Computed values

According to r²SCAN, a V(Pt) (q = 0) center in Fe₃PtNi₄ (No. 139) (periodic cell with 32 atoms) has a density of states within about 0.4 eV of the Fermi level of 0.605 states/eV per atom, a spin polarisation near the Fermi level of -53.32 %, a net spin moment of the cell of 49.02 μB and a largest spin moment on one atom of 3.208 μB.
At the HSE06 level, Cu₄Pd₃In₃Sn₂ (No. 8) shows a density of states within about 0.4 eV of the Fermi level of 0.312 states/eV per atom.
According to r²SCAN, an Ag(Ru) center in modified-fluorite ruthenium dioxide (substituted fraction x = 1/8) has a density of states within about 0.4 eV of the Fermi level of 0.551 states/eV per atom.
According to PBEsol, Pd₆AgAl₂ (No. 69) has a density of states within about 0.4 eV of the Fermi level of 0.371 states/eV per atom, a shear modulus (Hill average) of 51.22 GPa, a Young's modulus (Hill average) of 140.1 GPa, a Poisson's ratio (Hill average) of 0.368, a longitudinal speed of sound in a polycrystal of 4.908 km/s and a transverse speed of sound in a polycrystal of 2.243 km/s.
At the HSEsol level, a Cu(Co) center (next to 6 Fe and 2 Mn) in MnFe₅Co₆ (No. 12) (substituted fraction x = 1/12) shows a density of states within about 0.4 eV of the Fermi level of 0.198 states/eV per atom, a spin polarisation near the Fermi level of 21.39 %, a net spin moment of the cell of 57.78 μB and a largest spin moment on one atom of 3.676 μB.
According to PET-OMat-S (machine-learned potential), Zr₂Ge (No. 139) has a lowest optical phonon at the zone centre (negative if imaginary) of 105.1 cm⁻¹.
At the HSE06 level, a (100)-oriented Li₂PbGeSe₄ surface (No. 121) (thickness t = 3.4 Å) shows a mean distance to the nearest neighbour of 2.490 Å, a distance between the film's outermost nuclei of 2.504 Å and a shortest distance between two atoms of 2.384 Å.
According to PBEsol, a Hf(Ba) center in CaC2-type barium peroxide (substituted fraction x = 1/16) (remark: doubtful: the cells may differ in a second way, such as a distortion that only some of them made, so their differences needn't come from the stated change) has a substitution energy of -0.97 eV.